Calculated properties

Ac3BiSe3 [R3c] by r²SCAN+rVV10 → enthalpy of formation -2.1 eV per atom